Computed values

Crystal & Symmetry & Theory & Result \\
\hline
sodium yttrium borohydride & C222$_1$, orthorhombic & DFT (r2SCAN) & nearest neighbours (B–H) 1.20 Å; nearest neighbours (Y–H) 2.28 Å; nearest neighbours (Na–H) 2.29 Å \\
Cs2LiGaF6 & P-3m1 & DFT (r2SCAN) & nearest neighbours (Ga–F) 1.90 Å; nearest neighbours (Li–F) 2.02 Å; nearest neighbours (Cs–F) 3.14 Å \\
ZrCu$_2$Ba$_2$Se$_5$ & C2/m, monoclinic & r2SCAN+rVV10 & nearest neighbours (Cu–Se) 2.40 Å; nearest neighbours (Zr–Se) 2.71 Å; nearest neighbours (Ba–Se) 3.15 Å \\
K$_4$UO$_{10}$P$_2$ & P4$_2$/nmc, tetragonal & DFT (r2SCAN) & nearest neighbours (P–O) 1.52 Å; nearest neighbours (U–O) 1.82 Å; nearest neighbours (K–O) 2.70 Å \\
SnNiLa$_2$O$_6$ & P2$_1$/c, monoclinic & r2SCAN+U & nearest neighbours (Sn–O) 2.06 Å; nearest neighbours (Ni–O) 2.09 Å; nearest neighbours (La–O) 2.40 Å \\
Be$_3$SrO$_4$ & P-62c, hexagonal & DFT (r2SCAN) & nearest neighbours (Be–O) 1.53 Å; nearest neighbours (Sr–O) 2.65 Å \\
zinc monoxide & R3m, rhombohedral & DFT (r2SCAN) & nearest neighbours (Zn–O) 1.97 Å \\
AlSiCN & P3m1 & DFT (r2SCAN) & nearest neighbours (Si–N) 1.81 Å; nearest neighbours (Si–C) 1.87 Å; nearest neighbours (Al–N) 1.90 Å \\
Tb$_3$Si$_2$O$_6$Cl$_5$ & C2/m, monoclinic & DFT (r2SCAN) & nearest neighbours (Si–O) 1.61 Å; nearest neighbours (Tb–O) 2.23 Å; nearest neighbours (Tb–Cl) 2.66 Å \\
SrCaTe2 & R-3m & r2SCAN+rVV10 & nearest neighbours (Ca–Te) 3.20 Å; nearest neighbours (Sr–Te) 3.31 Å \\
CoBa$_2$SbO$_6$ & I4/mmm, tetragonal & r2SCAN+U & nearest neighbours (Co–O) 1.88 Å; nearest neighbours (Sb–O) 1.98 Å; nearest neighbours (Ba–O) 2.85 Å \\
GaCuBa$_2$S$_4$ & P2$_1$/m, monoclinic & DFT (r2SCAN) & nearest neighbours (Ga–S) 2.27 Å; nearest neighbours (Cu–S) 2.32 Å; nearest neighbours (Ba–S) 3.14 Å \\
MgP$_6$N$_{12}$H$_4$ & Cmce, orthorhombic & DFT (r2SCAN) & nearest neighbours (N–H) 1.02 Å; nearest neighbours (P–N) 1.59 Å; nearest neighbours (Mg–N) 2.24 Å \\
RhNiAs & P4/nmm, tetragonal & DFT (r2SCAN) & nearest neighbours (Ni–As) 2.36 Å; nearest neighbours (Rh–As) 2.37 Å \\
Cr$_2$ZnF$_{12}$ & P-1, triclinic & r2SCAN+U+rVV10 & nearest neighbours (Cr–F) 1.70 Å; nearest neighbours (Zn–F) 1.99 Å \\
WSrBa$_2$O$_6$ & C2/m, monoclinic & DFT (r2SCAN) & nearest neighbours (W–O) 1.93 Å; nearest neighbours (Sr–O) 2.43 Å; nearest neighbours (Ba–O) 2.69 Å \\
monoclinic silicon diphosphate & - & DFT (r2SCAN) & nearest neighbours (P–O) 1.50 Å; nearest neighbours (Si–O) 1.74 Å \\
MnCa$_2$As$_2$ & Cmc2$_1$, orthorhombic & DFT (r2SCAN) & nearest neighbours (Mn–As) 2.53 Å; nearest neighbours (Ca–As) 2.89 Å \\
teepleite (Na$_2$BO$_4$H$_4$Cl) & - & DFT (r2SCAN) & nearest neighbours (H–O) 0.97 Å; nearest neighbours (B–O) 1.48 Å; nearest neighbours (H–Cl) 2.29 Å; nearest neighbours (Na–O) 2.43 Å \\
Re$_2$La$_3$O$_9$ & P-1, triclinic & DFT (r2SCAN) & nearest neighbours (Re–O) 1.90 Å; nearest neighbours (La–O) 2.40 Å \\
NdAlO3 & R-3c & DFT (r2SCAN) & nearest neighbours (Al–O) 1.90 Å; nearest neighbours (Nd–O) 2.41 Å \\
FeBiBa$_2$S$_5$ & Pnma, orthorhombic & r2SCAN+rVV10 & nearest neighbours (Fe–S) 2.20 Å; nearest neighbours (Bi–S) 2.55 Å; nearest neighbours (Ba–S) 3.24 Å \\
Bi$_2$HoO$_4$Br & P4/mmm, tetragonal & DFT (r2SCAN) & nearest neighbours (Bi–O) 2.23 Å; nearest neighbours (Ho–O) 2.37 Å; nearest neighbours (Bi–Br) 3.48 Å \\
CdI2-type germanium(II) iodide & P-3m1, trigonal & r2SCAN+rVV10 & nearest neighbours (Ge–I) 3.00 Å \\